[DFT-r2SCAN] tetragonal RuNiSrGe2 (space group I-4m2), -0.8% equibiaxial strain in (100): density of states within about 0.2 eV of the Fermi level = 0.330 states/eV per atom, energy relative to the unstrained cell = 1.217 meV/atom, mean in-plane stress, positive in tension = -1.191 GPa
[TASK] B2 AlRh, -2% equibiaxial strain in (110): density of states within about 0.2 eV of the Fermi level = 0.259 states/eV per atom, mean Fermi velocity = 6.125 10⁵ m/s
[DFT (LDA)] monoclinic Rb2N2F (space group C2/m), shear strain of +3.6% between the [001] and [010] directions: density of states within about 0.2 eV of the Fermi level = 0.436 states/eV per atom, energy relative to the unstrained cell = 1.356 meV/atom, shear stress = 0.624 GPa
[MN12-L] Nb8Ru (space group I4/mmm): density of states within about 0.2 eV of the Fermi level = 0.952 states/eV per atom